DFT results

stannite Cu₂CdGeSe₄ by r2SCAN meta-GGA -> formation energy -0.41 eV/atom
CsK2PrSb2O6 (P-3m1) by r2SCAN+rVV10 -> formation energy -2.14 eV/atom
orthorhombic KBePO₄ (Pna2₁) by r2SCAN meta-GGA -> formation energy -2.70 eV/atom
tetragonal Li-Fe-Ni compound LiFe₄Ni₁₅ (P4/mmm) by r2SCAN meta-GGA -> formation energy -0.10 eV/atom
B1 ScSe by r2SCAN+rVV10 -> formation energy -1.83 eV/atom
Ba3CaO4 (Amm2) by r2SCAN meta-GGA -> formation energy -2.77 eV/atom
orthorhombic zirconium titanium sulfide (ZrTi₂S) (Cmcm) by DFT (PBEsol) -> formation energy -0.99 eV/atom
tetragonal lanthanum iron silicide (LaFeSi) (P4/nmm) by DFT (PBEsol) -> formation energy -0.62 eV/atom